formula  system  functional  remark  result
amorphous indium gallium zinc oxide with an atomic ratio of In:Ga:Zn = 3:1:2  O atom (bonded to 1 In, 1 Ga and 1 Zn at 1.83 to 2.25 Å), defect-free, quenched sample 6  r²SCAN with semicore states  such values missed their lab check; a learned potential made the glass  C_Q(¹⁷O) 5.27 MHz
amorphous InGaZnO4 cooled from the melt at 3 K/ps  O atom (bonded to 3 In and 1 Zn at 1.91 to 2.23 Å), defect-free, quenched sample 8  r2SCAN  such values missed their lab check; a learned potential made the glass  C_Q(¹⁷O) 1.25 MHz; η (EFG) 0.49